Simulation summary

SrAu$_{2}$SiS$_{3}$Se (space group P1) by DFT (r2SCAN) => average electron effective mass 0.30 mₑ
RbKAu$_{2}$C$_{4}$ (space group I4/mmm) by DFT (r2SCAN) => average electron effective mass 0.47 mₑ
Sr$_{4}$BaS$_{5}$ (space group I4/mmm) by DFT (r2SCAN) => average electron effective mass 0.45 mₑ
AlNbO$_{4}$ (space group Pnc2) by r2SCAN+D3(BJ)-ATM (remark: doubtful) => average electron effective mass 3.19 mₑ
In$_{2}$Ga$_{3}$As$_{4}$Sb (space group Cm) by DFT (r2SCAN) => average electron effective mass 0.02 mₑ
Cs$_{2}$SnI$_{3}$Br (space group I4mm) by DFT (PBEsol) => average electron effective mass 0.15 mₑ
Sr$_{2}$TlInCl$_{2}$Br$_{4}$ (space group Pm) by rSCAN => average electron effective mass 0.85 mₑ
NaAgGa$_{2}$S$_{2}$Te$_{2}$ (space group C2) by r2SCAN+D3(BJ)-ATM => average electron effective mass 0.18 mₑ
MgZnP (space group C2/m) by DFT (r2SCAN) => average electron effective mass 0.37 mₑ
Rb$_{2}$PtO$_{2}$ (space group Immm) by optB86b-vdW => average electron effective mass 1.70 mₑ
KAg$_{2}$BiCl$_{6}$ (space group R$\bar{3}$) by DFT (PBEsol) => average electron effective mass 0.86 mₑ
NaLi$_{3}$Se$_{2}$ (space group P$\bar{4}$m2) by hybrid DFT (HSE06) => average electron effective mass 0.29 mₑ